Computed values

| Formula | Symmetry | Case | Method | Result |
|---|---|---|---|---|
| diamond (C) | - | germanium at a substitutional site complexed with a monovacancy, charge +1, spin 1/2, about C2h symmetry, nucleus: C with 3 C at 1.51 to 1.52 Å and 1 Ge at 2.04 Å, 2.76 Å from the atom with the most spin, mean of 4 alike | HSE | A(¹³C) principal value (smallest in magnitude) 16.4 MHz; A(¹³C) principal value (second largest in magnitude) 16.7 MHz; largest-magnitude principal component of the carbon-13 HFC tensor 43.2 MHz; core-polarization contribution to the ¹³C isotropic hyperfine coupling constant -9.86 MHz |
| 4H-SiC | P6_3mc | substitutional chlorine impurity at the carbon site complexed with a silicon-on-carbon antisite, 4H polytype, charge +2, spin 1/2, on the hexagonal site of C and the quasi-cubic site of C, about Cs symmetry, nucleus: Si with 3 C at 1.84 Å, 1 Cl at 2.54 Å and 3 Si at 2.62 to 2.64 Å, with the most spin | HSE | N↑ − N↓ in the atom's Voronoi cell 0.334 electrons; Ns↑ − Ns↓ in the atom's PAW sphere 0.018 electrons; integrated p spin density inside the atomic PAW sphere 0.143 electrons; d-projected spin magnetization within the atom's PAW sphere 0.012 electrons |